Ag (space group Fm-3m), In-Ni pair (In on Ag's site and Ni on Ag's site), 108-site supercell, 4.12 Å apart, on lattice sites 4.11 Å apart, sharing 4 host neighbours; r²SCAN; shortest Ni-Ag distance: 2.84 Å; displacement of Ni off the lattice site: 0.01 Å